Simulation summary

r²SCAN on HSE06 geometries gives the Mg–Sc complex (Mg_Hf–Sc_Hf) in hafnia (HfO2) [Pca21, orthorhombic] (charge 0, spin 1/2, about C1 symmetry, nucleus: Hf with 7 O at 2.07 to 2.23 Å, 2.12 Å from the atom with the most spin) (remark: a lower, rearranged state exists; the electron may be partly the host's own; the isotropic part lacks core polarization) an isotropic ¹⁷⁷Hf hyperfine coupling a of -19.4 MHz and an axial ¹⁷⁷Hf hyperfine coupling b (A∥ = a + 2b) of -0.65 MHz. r²SCAN on HSE06 geometries predicts that the Sc–Si complex (Sc_Hf–Si_Hf) in ordered Hf0.5Zr0.5O2 [Pc, monoclinic] (polar orthorhombic phase, Hf and Zr in alternate (001) planes, charge 0, spin 1/2, about C1 symmetry, nucleus: Hf with 7 O at 2.10 to 2.23 Å, 3.63 Å from the atom with the most spin) (remark: a lower, rearranged state exists; the isotropic part lacks core polarization) has an isotropic ¹⁷⁷Hf hyperfine coupling a of -9.08 MHz and an axial ¹⁷⁷Hf hyperfine coupling b (A∥ = a + 2b) of 0.23 MHz.